DFT results

## amorphous GaZnO_x (Ga/Zn = 5/1), O atom (bonded to 3 Ga; 2.65 Å from the defect) at an O vacancy holding one H (charge +1; as H on metal; the missing O was bonded to 2 Ga and 1 Zn; nearest metals Ga at 2.0 Å, Ga at 2.0 Å, Zn at 2.6 Å, Ga at 3.1 Å and Ga at 3.3 Å)
r2SCAN meta-GGA results
remark: not checked against measurements; a learned potential made the glass; without the cell's charged background, about 0.2 eV higher per unit of positive charge; with the core hole its sign may differ
initial-state O 1s core-level shift (CLS) from the mean O binding energy in the defect-free film: 1.13 eV
initial-state O 1s core-level shift (CLS) from the same atom's binding energy in the pristine structure: 0.24 eV

## amorphous In-Ga-Zn-O (In:Ga:Zn = 3:2:1), O atom (bonded to 1 In, 1 Ga and 2 Zn; to 1 Ga and 2 Zn without the defect; 3.68 Å from the defect) at an O vacancy (charge 0; the missing O was bonded to 1 In, 1 Ga and 2 Zn; nearest metals Ga at 1.7 Å, Zn at 2.0 Å, In at 2.4 Å, Zn at 2.5 Å and Ga at 3.2 Å)
r2SCAN meta-GGA results
remark: not checked against measurements; a learned potential made the glass; with the core hole its sign may differ
initial-state O 1s core-level shift (CLS) from the mean O binding energy in the defect-free film: 0.15 eV
initial-state O 1s core-level shift (CLS) from the same atom's binding energy in the pristine structure: 0.14 eV

## amorphous In-Ga-Zn-O (In:Ga:Zn = 2:1:2), O atom (bonded to 3 In and 1 Zn; 2.47 Å from the defect) at interstitial H (charge -1; as a hydroxyl; nearest metals In at 2.6 Å, In at 2.6 Å, Zn at 2.8 Å, In at 2.9 Å and Zn at 3.1 Å)
r2SCAN meta-GGA results
remark: not checked against measurements; a learned potential made the glass; it may ionize in a larger cell; metals trap two of the electrons, and in HSE06 such forms are almost never as stable as charge +1; without the cell's charged background, about 0.2 eV higher per unit of positive charge; with the core hole its sign may differ
initial-state O 1s core-level shift (CLS) from the mean O binding energy in the defect-free film: -0.48 eV
initial-state O 1s core-level shift (CLS) from the same atom's binding energy in the pristine structure: 0.06 eV

## amorphous In-Zn oxide (In:Zn = 1:3), O atom (bonded to 2 In and 2 Zn; 3.30 Å from the defect) at interstitial H (charge +1; as a hydroxyl; nearest metals Zn at 2.3 Å, Zn at 2.4 Å, In at 2.6 Å, In at 2.8 Å and In at 2.9 Å)
r2SCAN meta-GGA results
remark: not checked against measurements; a learned potential made the glass; without the cell's charged background, about 0.2 eV higher per unit of positive charge; with the core hole its sign may differ
initial-state O 1s core-level shift (CLS) from the mean O binding energy in the defect-free film: -0.22 eV
initial-state O 1s core-level shift (CLS) from the same atom's binding energy in the pristine structure: 0.07 eV

## amorphous In-Ga-Zn-O (In:Ga:Zn = 4:2:3), O atom (bonded to 3 In and 1 Zn; 2.56 Å from the defect) at an O vacancy with one H 2.2 Å away (charge -1; as H on metal; the missing O was bonded to 1 In, 1 Ga and 2 Zn; the metals nearest to the vacant site are Zn at 1.4 Å, Ga at 1.5 Å, Zn at 2.0 Å, In at 2.4 Å and Zn at 3.4 Å)
r2SCAN meta-GGA results
remark: not checked against measurements; a learned potential made the glass; it may ionize in a larger cell; metals trap two of the electrons, and in HSE06 such forms are almost never as stable as charge +1; without the cell's charged background, about 0.2 eV higher per unit of positive charge; with the core hole its sign may differ
initial-state O 1s core-level shift (CLS) from the mean O binding energy in the defect-free film: 0.42 eV
initial-state O 1s core-level shift (CLS) from the same atom's binding energy in the pristine structure: -0.09 eV

## amorphous In-Ga oxide (In:Ga = 1:1), O atom (bonded to 3 In; 3.41 Å from the defect) at an O vacancy holding one H (charge +1; as H on metal; the missing O was bonded to 1 In and 2 Ga; nearest metals Ga at 1.9 Å, Ga at 1.9 Å, In at 2.4 Å, In at 3.4 Å and Ga at 3.5 Å)
r2SCAN meta-GGA results
remark: not checked against measurements; a learned potential made the glass; without the cell's charged background, about 0.2 eV higher per unit of positive charge; with the core hole its sign may differ
initial-state O 1s core-level shift (CLS) from the mean O binding energy in the defect-free film: -0.02 eV
initial-state O 1s core-level shift (CLS) from the same atom's binding energy in the pristine structure: 0.05 eV

## amorphous GaZnO_x (Ga/Zn = 1/5), O atom (bonded to 1 Ga and 2 Zn; 3.84 Å from the defect) at an O vacancy holding two H (charge +2; as one H on metal and a hydroxyl; the missing O was bonded to 2 Ga and 1 Zn; nearest metals Ga at 1.7 Å, Zn at 2.0 Å, Ga at 2.9 Å, Zn at 3.0 Å and Ga at 3.3 Å)
r2SCAN meta-GGA results
remark: not checked against measurements; a learned potential made the glass; without the cell's charged background, about 0.2 eV higher per unit of positive charge; with the core hole its sign may differ
initial-state O 1s core-level shift (CLS) from the mean O binding energy in the defect-free film: -0.21 eV
initial-state O 1s core-level shift (CLS) from the same atom's binding energy in the pristine structure: -0.07 eV

## amorphous In-Zn oxide (In:Zn = 2:1), O atom (neighbours Zn at 1.94 Å (which has 4 O), Zn at 1.95 Å (4 O), In at 2.01 Å (5 O); 2.44 Å from the defect) at an O vacancy holding two H (charge 0; as two H on metals; the missing O was bonded to 1 In and 2 Zn; nearest metals Zn at 2.0 Å, In at 2.1 Å, Zn at 2.3 Å, In at 3.4 Å and In at 3.4 Å)
r2SCAN meta-GGA results
remark: not checked against measurements; a learned potential made the glass; with the core hole its sign may differ
initial-state O 1s core-level shift (CLS) from the mean O binding energy in the defect-free film: -0.34 eV
initial-state O 1s core-level shift (CLS) from the same atom's binding energy in the pristine structure: -0.85 eV